| Compound | Space group | Method | Result | experiment |
|---|---|---|---|---|
| BiCuTe2 | R3m, no. 160 | r2SCAN | density 7.22 g/cc; E_hull (compound itself excluded from the hull) 49 meV/atom | - |
| TiFe3Co8Al4 | Pm-3m | r2SCAN | density 7.13 g/cc; E_hull (compound itself excluded from the hull) 12 meV/atom; E_coh 4.86 eV/atom; DOS at EF 0.16 per eV per atom | - |
| BaTeO3 | R3m | r2SCAN | density 5.61 g/cc; E_hull (compound itself excluded from the hull) 108 meV/atom; E_coh 4.56 eV/atom | - |
| PrReOsSi2 | I-4m2 | r2SCAN | density 10.68 g/cc; E_hull (compound itself excluded from the hull) 95 meV/atom; DOS at EF 0.79 per eV per atom | - |
| Ho2TcH6 | Fm-3m, no. 225 | r2SCAN | density 8.20 g/cc; E_hull (compound itself excluded from the hull) 28 meV/atom; DOS at EF 0.40 per eV per atom | - |
| Sr2RuC18H18Cl6 | P-3, no. 147 | r²SCAN+rVV10 | density 2.36 g/cc; E_hull (compound itself excluded from the hull) 84 meV/atom; E_coh 4.91 eV/atom | - |
| MoNO2F5 | P1 | r²SCAN+rVV10 | density 3.25 g/cc; E_hull (compound itself excluded from the hull) 26 meV/atom; E_coh 4.29 eV/atom | - |
| Cu2O | Pn-3m | r²SCAN+U | density 6.12 g/cc; E_hull (compound itself excluded from the hull) -25 meV/atom | density = 6.1 g/cm³ |
| BeCP2 | I-42d, no. 122 | r²SCAN+rVV10 | density 2.84 g/cc; E_hull (compound itself excluded from the hull) 307 meV/atom; E_coh 4.67 eV/atom | - |
| W5Pd2Si10Bi2 | I4/mmm, no. 139 | r2SCAN | density 10.34 g/cc; E_hull (compound itself excluded from the hull) 121 meV/atom; E_coh 5.43 eV/atom; DOS at EF 0.41 per eV per atom | - |
| ThCr2Si2-type TlCo2S2 | I4/mmm | r2SCAN | density 6.81 g/cc; E_hull (compound itself excluded from the hull) 54 meV/atom; E_coh 3.87 eV/atom; DOS at EF 0.39 per eV per atom | - |
| Zn3Al(Br3)(OH)8 | P-1, no. 2 | r²SCAN+rVV10 | density 3.65 g/cc; E_coh 3.76 eV/atom | - |
| Cs3(P2O2F10)(PF6) | P-1, no. 2 | r²SCAN+rVV10 | density 3.79 g/cc; E_hull (compound itself excluded from the hull) 69 meV/atom | - |
| AgNiCoO4 | P2/c, no. 13 | r2SCAN | density 5.82 g/cc; E_hull (compound itself excluded from the hull) -13 meV/atom; E_coh 4.34 eV/atom | - |
| Fe4Pd5 | I4/mmm | r2SCAN | density 10.02 g/cc; E_hull (compound itself excluded from the hull) 44 meV/atom; E_coh 4.44 eV/atom; DOS at EF 0.89 per eV per atom | - |
| CuO | P6222, no. 180 | r²SCAN+U | density 6.73 g/cc; E_hull (compound itself excluded from the hull) 80 meV/atom | CuO (C2/c): density = 6.48 g/cm³ |